DFT results

* SrRu$_2$Sb$_2$ (strontium ruthenium antimonide) in I4/mmm, No. 139: r²SCAN, from the optical spectrum plasma energy of the free electrons 3.42 eV
* intermetallic SrCd$_4$ in I4/mmm, No. 139: r²SCAN, from the optical spectrum plasma energy of the free electrons 6.32 eV
* intermetallic Ba$_4$NiAu in Pmc2$_1$, No. 26, wavelength: 633, thickness: 10: PBEsol, from the optical spectrum plasma energy of the free electrons 1.95 eV
* NbMoSeS2 in P21/m: r²SCAN, from the optical spectrum plasma energy of the free electrons 2.59 eV
* ScPt in Cmcm: r²SCAN, from the optical spectrum plasma energy of the free electrons 4.94 eV
* intermetallic Ca$_3$Pd in Cmcm, No. 63: r²SCAN, from the optical spectrum plasma energy of the free electrons 2.87 eV
* intermetallic LiMgIn$_2$ in I4/mmm, No. 139: r²SCAN, from the optical spectrum plasma energy of the free electrons 8.12 eV
* Li$_2$Sc$_3$O$_5$ (lithium scandium oxide) in C2/m, No. 12, wavelength: 633, thickness: 200: PBEsol, from the optical spectrum plasma energy of the free electrons 3.30 eV
* Pt2InS3 in P-3m1: r²SCAN, from the optical spectrum plasma energy of the free electrons 2.52 eV
* intermetallic CaHgPb in P6$_3$mc, No. 186: r²SCAN, from the optical spectrum plasma energy of the free electrons 2.29 eV
* Lu2Cd3Sn3 in R-3m, wavelength: 633, thickness: 10: r²SCAN, from the optical spectrum plasma energy of the free electrons 5.44 eV
* Mg$_3$B$_2$ (magnesium boride) in P6$_3$/mmc, No. 194, wavelength: 830, thickness: 10: r²SCAN, from the optical spectrum plasma energy of the free electrons 5.22 eV
* LuMo$_6$Se$_8$ (lutetium molybdenum selenide) in R$\bar{3}$, No. 148: r²SCAN, from the optical spectrum plasma energy of the free electrons 1.27 eV
* NaNb$_2$Te$_4$ (sodium niobium telluride) in P3m1, No. 156: r²SCAN, from the optical spectrum plasma energy of the free electrons 1.91 eV
* Pd$_3$Te$_2$ (palladium telluride) in R32, No. 155: r²SCAN, from the optical spectrum plasma energy of the free electrons 3.73 eV
* LiGaAl in I4mm: r²SCAN, from the optical spectrum plasma energy of the free electrons 7.63 eV
* Na5SnSb4 in P4/m: r²SCAN+rVV10, from the optical spectrum plasma energy of the free electrons 5.71 eV
* intermetallic Na$_3$Au in P6$_3$/mcm, No. 193: r²SCAN, from the optical spectrum plasma energy of the free electrons 5.49 eV
* In$_3$NbMo$_2$S$_6$ (indium niobium molybdenum sulfide) in P$\bar{6}$2m, No. 189: r²SCAN, from the optical spectrum plasma energy of the free electrons 4.73 eV
* Nb$_3$Si$_2$ (niobium silicide) in P4/mbm, No. 127: r²SCAN+rVV10, from the optical spectrum plasma energy of the free electrons 4.10 eV
* intermetallic LaAgCd in P$\bar{6}$m2, No. 187, wavelength: 633, thickness: 10: r²SCAN, from the optical spectrum plasma energy of the free electrons 3.96 eV
* Nb$_2$AlB$_3$ (niobium aluminum boride) in P6/mmm, No. 191, wavelength: 633, thickness: 10: r²SCAN, from the optical spectrum plasma energy of the free electrons 5.67 eV
* Sr2Cu2Tl in R-3m, wavelength: 555, thickness: 10: PBEsol, from the optical spectrum plasma energy of the free electrons 4.33 eV
* ZrOsBe in Pnma, wavelength: 450, thickness: 10: PBEsol, from the optical spectrum plasma energy of the free electrons 2.82 eV